Sn5Si9 (Cm), In substituting for Sn (site 3 of 5), 1 in 15; DFT-PBE; near-Fermi-level density of states (DOS, window half-width ≈ 0.4 eV): 0.102 states/eV per atom
W$_3$TaSi$_8$ (Pmmm), neutral silicon vacancy (next to 5 Si, 2 Ta and 3 W), calculated in a cell of 24 atoms; DFT (LDA); near-Fermi-level density of states (DOS, window half-width ≈ 0.4 eV): 0.358 states/eV per atom